Simulation summary

We ran MACE-MPA-0+D3(BJ) (machine-learned potential) on CdI2-type HfSe2 (+1.2% shear strain between [11-20] and [0001]) and found that its strain energy is 0.145 meV per atom and its stress in shear is 0.161 GPa.

When Al2PSb (space group No. 160) (+1.6% biaxial strain in the (0001) plane, other dimensions held) is calculated with DFT (PBEsol), the strain energy is 5.962 meV per atom and the half-trace of the in-plane stress tensor (compression negative) is 2.369 GPa.

When Ti2N2O (space group No. 36) (-2% biaxial strain in the (100) plane) is calculated with rSCAN, the strain energy is 4.191 meV per atom and the half-trace of the in-plane stress tensor (compression negative) is -1.952 GPa.

We ran r2SCAN meta-GGA on BaPbHfZrO6 (space group No. 47) (-1% uniaxial strain along [010]) and found that its strain energy is 1.060 meV per atom and its uniaxial stress (tension positive) is -2.353 GPa.

We ran rev-vdW-DF2 on HfSSe (space group No. 156) (-2.4% biaxial strain in the (0001) plane) and found that its strain energy is 13.80 meV per atom and its half-trace of the in-plane stress tensor (compression negative) is -4.072 GPa.

We ran DFT-LDA on TiSi (space group No. 65) (-2.4% uniaxial strain along [001], other dimensions held) (remark: doubtful) and found that its strain energy is 6.970 meV per atom.

When GaAl3O6 (space group No. 146) (+6.75% shear strain between [1-100] and [11-20]) is calculated with HSE06 hybrid DFT (remark: doubtful: it includes the strain energy of another functional's geometry), the strain energy is 17.52 meV per atom.

When In3GaP4 (space group No. 215) (-3% uniaxial strain along [111], other dimensions held) is calculated with PET-MAD-S 1.6 (machine-learned potential), the strain energy is 9.253 meV per atom and the uniaxial stress (tension positive) is -4.117 GPa.

We ran PET-OMat-S (machine-learned potential) on zinc-blende BP (-1% uniaxial strain along [111]) and found that its strain energy is 1.332 meV per atom and its uniaxial stress (tension positive) is -3.707 GPa.

When Fe2NiB3 (space group No. 63) (-3% biaxial strain in the (001) plane) is calculated with MACE-MPA-0 (machine-learned potential), the strain energy is 13.49 meV per atom and the half-trace of the in-plane stress tensor (compression negative) is -9.751 GPa.

We ran rev-vdW-DF2 on rhombohedral MoS2 (-1.5% biaxial strain in the (0001) plane) and found that its strain energy is 7.149 meV per atom and its half-trace of the in-plane stress tensor (compression negative) is -4.282 GPa.

When SnSi5C6 (space group R3) (-1.5% uniaxial strain along [1-100]) is calculated with PET-OMat-S (machine-learned potential), the strain energy is 3.218 meV per atom and the uniaxial stress (tension positive) is -6.149 GPa.

When Cu2O (space group No. 224) (+1.6% biaxial strain in the (001) plane) is calculated with RPBE, the strain energy is 0.529 meV per atom and the half-trace of the in-plane stress tensor (compression negative) is 0.328 GPa.

When InGa6AlN8 (space group No. 111) (+1.2% biaxial strain in the (001) plane) is calculated with DFT (PBE), the strain energy is 2.146 meV per atom and the half-trace of the in-plane stress tensor (compression negative) is 2.608 GPa.

We ran PW91 on Ag2S (space group Cmcm) (-0.8% biaxial strain in the (001) plane) (remark: doubtful: it relaxed to a cell whose proportions differ from the given one's by over 8%) and found that its strain energy is 0.818 meV per atom and its half-trace of the in-plane stress tensor (compression negative) is -0.737 GPa.

We ran DFT (PBEsol) on ZnHgSSe (space group No. 160) (+2% uniaxial strain along [11-20]) and found that its strain energy is 1.619 meV per atom and its uniaxial stress (tension positive) is 1.132 GPa.

We ran MACE-MPA-0 (machine-learned potential) on SiGe3C4 (space group No. 215) (+3% biaxial strain in the (111) plane) and found that its strain energy is 26.87 meV per atom and its half-trace of the in-plane stress tensor (compression negative) is 11.66 GPa.

When WSnSe4 (space group No. 187) (+2.4% biaxial strain in the (0001) plane, other dimensions held) is calculated with rev-vdW-DF2 (remark: doubtful), the strain energy is 11.50 meV per atom.

We ran DFT (PBEsol) on MgZnSi2O6 (space group No. 146) (+0.5% biaxial strain in the (10-10) plane) and found that its strain energy is 0.437 meV per atom and its half-trace of the in-plane stress tensor (compression negative) is 1.940 GPa.

When Fe3PtNi3 (space group No. 160) (+2.4% biaxial strain in the (0001) plane) is calculated with EAM (force field), the strain energy is 11.55 meV per atom and the half-trace of the in-plane stress tensor (compression negative) is 6.151 GPa.

When Cd2ZnSe3 (space group No. 119) (-1% biaxial strain in the (001) plane) is calculated with Stillinger-Weber (force field), the strain energy is 1.663 meV per atom and the half-trace of the in-plane stress tensor (compression negative) is -1.036 GPa.

When orthorhombic tridymite (SiO2) (space group No. 20) (-2% uniaxial strain along [001]) is calculated with non-SCC DFTB (tight binding), the strain energy is 0.717 meV per atom and the uniaxial stress (tension positive) is -0.894 GPa.

We ran CHGNet 0.3.0 (machine-learned potential) on RhPt (space group No. 123) (-0.8% biaxial strain in the (110) plane) and found that its strain energy is 0.889 meV per atom and its half-trace of the in-plane stress tensor (compression negative) is -1.166 GPa.

When ZrTiS2Se2 (space group No. 156) (-1% biaxial strain in the (0001) plane) is calculated with optB88-vdW, the strain energy is 1.869 meV per atom and the half-trace of the in-plane stress tensor (compression negative) is -1.242 GPa.

When Ni3In2Sb2 (space group No. 8) (-1.5% biaxial strain in the (010) plane) is calculated with PET-OMat-S (machine-learned potential), the strain energy is 3.693 meV per atom and the half-trace of the in-plane stress tensor (compression negative) is -2.232 GPa.

We ran SevenNet-l3i5 (machine-learned potential) on Y2MnCoO6 (space group P-6m2) (+2% biaxial strain in the (11-20) plane, other dimensions held) (remark: not the ground state) and found that its strain energy is 5.935 meV per atom and its half-trace of the in-plane stress tensor (compression negative) is 4.981 GPa.

When Fe2Co2PtNi (space group No. 38) (-2% biaxial strain in the (001) plane) is calculated with MACE-MPA-0 (machine-learned potential), the strain energy is 2.351 meV per atom and the half-trace of the in-plane stress tensor (compression negative) is -1.301 GPa.

When Sn2GeSi (space group No. 25) (+1% biaxial strain in the (001) plane) is calculated with GFN1-xTB (tight binding), the strain energy is 1.237 meV per atom and the half-trace of the in-plane stress tensor (compression negative) is 0.722 GPa.

We ran MACE-MPA-0 (machine-learned potential) on SnSiC2 (space group P3m1) (+1.2% biaxial strain in the (0001) plane) and found that its strain energy is 3.977 meV per atom and its half-trace of the in-plane stress tensor (compression negative) is 3.886 GPa.

When GeSi2O6 (space group No. 5) (+1.5% uniaxial strain along [001], other dimensions held) is calculated with DFT (PBE), the strain energy is 0.613 meV per atom and the uniaxial stress (tension positive) is 1.375 GPa.

When Hg4TeSe3 (space group No. 215) (+3% biaxial strain in the (001) plane, other dimensions held) is calculated with PET-OMat-S (machine-learned potential), the strain energy is 13.78 meV per atom and the half-trace of the in-plane stress tensor (compression negative) is 2.133 GPa.

We ran PET-MAD-S 1.6 (machine-learned potential) on SnGeBi2Te5 (space group No. 8) (+3.6% uniaxial strain along [100], other dimensions held) and found that its strain energy is 7.452 meV per atom and its uniaxial stress (tension positive) is 1.811 GPa.